## NbNiP in Pnma
r²SCAN results
mass per unit volume: 7.86 g cm⁻³
E_hull (compound itself excluded from the hull): -28 meV/atom
cohesion energy: 5.74 eV per atom
DOS at E_F: 0.17 per eV per atom

## Ti2GeO6 in P42/mnm, non-spin-polarized
r²SCAN results
mass per unit volume: 4.85 g cm⁻³
cohesion energy: 6.16 eV per atom

## Hf2ZnSb3 in P-4m2
r²SCAN results
mass per unit volume: 9.86 g cm⁻³
E_hull (compound itself excluded from the hull): 0 meV/atom
cohesion energy: 4.09 eV per atom
DOS at E_F: 0.45 per eV per atom

## Sr15Cu8ZnIr8O48 in P1
r2SCAN+U results
mass per unit volume: 7.07 g cm⁻³
E_hull (compound itself excluded from the hull): 23 meV/atom

## Zn7Pt(O2)8 in R-3
r2SCANh results
mass per unit volume: 6.39 g cm⁻³
E_hull (compound itself excluded from the hull): 350 meV/atom

## ZrMnRh2 in P4/mmm
r²SCAN results
mass per unit volume: 9.26 g cm⁻³
E_hull (compound itself excluded from the hull): -77 meV/atom
cohesion energy: 5.72 eV per atom
DOS at E_F: 0.27 per eV per atom

## Ti36CS36 in P-6m2, non-spin-polarized
r²SCAN results
mass per unit volume: 4.43 g cm⁻³
cohesion energy: 5.37 eV per atom
DOS at E_F: 0.712 per eV per atom

## ordered TbTe0.25S0.75 in P63/mmc
r²SCAN results
mass per unit volume: 7.72 g cm⁻³
E_hull (compound itself excluded from the hull): 0 meV/atom
DOS at E_F: 0.32 per eV per atom

## SmCrB4 in Pbam
r2SCAN+rVV10 results
mass per unit volume: 6.68 g cm⁻³
E_hull (compound itself excluded from the hull): -71 meV/atom
DOS at E_F: 0.05 per eV per atom

## orthorhombic triiron boride
r²SCAN results
mass per unit volume: 7.47 g cm⁻³
E_hull (compound itself excluded from the hull): 21 meV/atom
cohesion energy: 5.20 eV per atom
DOS at E_F: 0.42 per eV per atom
expt.: Fe3B (tetragonal, I-4): density 7.3 g/cm³ (theoretical density)

## Pb2Pa2O7 in Cmmm
r²SCAN results
mass per unit volume: 9.63 g cm⁻³
E_hull (compound itself excluded from the hull): 24 meV/atom
cohesion energy: 6.36 eV per atom

## C11b HfPd2
r²SCAN results
mass per unit volume: 12.87 g cm⁻³
E_hull (compound itself excluded from the hull): 9 meV/atom
cohesion energy: 5.67 eV per atom
DOS at E_F: 0.58 per eV per atom

## Ag3SbS4 in I-42m
r²SCAN results
mass per unit volume: 4.91 g cm⁻³
E_hull (compound itself excluded from the hull): 14 meV/atom
cohesion energy: 3.05 eV per atom

## Lu2ZrO5 in P-1
r²SCAN results
mass per unit volume: 8.27 g cm⁻³
E_hull (compound itself excluded from the hull): 52 meV/atom
cohesion energy: 7.35 eV per atom

## Ca2NiAl4Sn2 in I4/mmm
r²SCAN results
mass per unit volume: 4.23 g cm⁻³
E_hull (compound itself excluded from the hull): 21 meV/atom
cohesion energy: 3.80 eV per atom
DOS at E_F: 0.34 per eV per atom

## WC-type osmium monoboride
r²SCAN results
mass per unit volume: 16.18 g cm⁻³
E_hull (compound itself excluded from the hull): -16 meV/atom
cohesion energy: 7.42 eV per atom
DOS at E_F: 0.24 per eV per atom

## Zr4Ga3Ge in Imm2
r²SCAN results
mass per unit volume: 7.04 g cm⁻³
E_hull (compound itself excluded from the hull): 1 meV/atom
cohesion energy: 5.18 eV per atom
DOS at E_F: 0.49 per eV per atom

## Y7InMo8F48 in R-3
r2SCAN+U results
mass per unit volume: 3.74 g cm⁻³
E_hull (compound itself excluded from the hull): 49 meV/atom

## Ni4CdSb12 in Im-3
r2SCAN+rVV10 results
mass per unit volume: 7.72 g cm⁻³
E_hull (compound itself excluded from the hull): 43 meV/atom
cohesion energy: 3.29 eV per atom
DOS at E_F: 0.56 per eV per atom

## huntite-type neodymium gallium borate
HSE results
mass per unit volume: 4.99 g cm⁻³
E_hull (compound itself excluded from the hull): 17 meV/atom

## Mg14ZnAl in P-6m2
r²SCAN results
mass per unit volume: 2.10 g cm⁻³
E_hull (compound itself excluded from the hull): 29 meV/atom
cohesion energy: 1.80 eV per atom
DOS at E_F: 0.36 per eV per atom

## SnSe2 in Fdd2
r2SCAN+rVV10 results
mass per unit volume: 4.49 g cm⁻³
E_hull (compound itself excluded from the hull): 84 meV/atom
cohesion energy: 3.32 eV per atom
expt.: SnSe2 (P-3m1): cohesive energy 3.03 eV per atom (heats of formation); SnSe2 (trigonal, P-3m1): density 6.01 g/cm³

## LaScO3 in R-3c
r2SCAN+rVV10 results
mass per unit volume: 5.85 g cm⁻³
E_hull (compound itself excluded from the hull): 21 meV/atom
cohesion energy: 7.27 eV per atom
expt.: LaScO3 (perovskite, Pnma): density 5.786 g/cm³ (from unit-cell volume)

## UCu4Si2 in Cmmm
r²SCAN results
mass per unit volume: 8.91 g cm⁻³
E_hull (compound itself excluded from the hull): 35 meV/atom
cohesion energy: 4.61 eV per atom
DOS at E_F: 0.44 per eV per atom

## BeGeN2 in Pna21
r2SCAN+rVV10 results
mass per unit volume: 4.98 g cm⁻³
E_hull (compound itself excluded from the hull): -172 meV/atom
cohesion energy: 5.21 eV per atom

## LaZnSbO in P4/nmm
r2SCAN+rVV10 results
mass per unit volume: 6.73 g cm⁻³
E_hull (compound itself excluded from the hull): -76 meV/atom
cohesion energy: 4.85 eV per atom

## V40Si10C21 in Amm2, non-spin-polarized
r²SCAN results
mass per unit volume: 5.54 g cm⁻³
cohesion energy: 6.09 eV per atom
DOS at E_F: 0.544 per eV per atom

## orthorhombic palladium disulfide in Pbca
r2SCAN+rVV10 results
mass per unit volume: 4.95 g cm⁻³
E_hull (compound itself excluded from the hull): -30 meV/atom
cohesion energy: 3.88 eV per atom
expt.: density 4.75 g/cm³

## Ta3S4 in P63/m
r2SCAN+rVV10 results
mass per unit volume: 8.41 g cm⁻³
E_hull (compound itself excluded from the hull): 31 meV/atom
cohesion energy: 6.49 eV per atom
DOS at E_F: 0.42 per eV per atom

## NbNi2Ir in Pmmn
r²SCAN results
mass per unit volume: 12.78 g cm⁻³
E_hull (compound itself excluded from the hull): 28 meV/atom
cohesion energy: 6.12 eV per atom
DOS at E_F: 0.40 per eV per atom

## alpha-calcium nitride
r²SCAN results
mass per unit volume: 2.66 g cm⁻³
cohesion energy: 4.12 eV per atom
expt.: density 2.6 g/cm³ (298 K)

## HfVO4 in C2/m
r2SCAN+U results
mass per unit volume: 6.25 g cm⁻³
E_hull (compound itself excluded from the hull): 48 meV/atom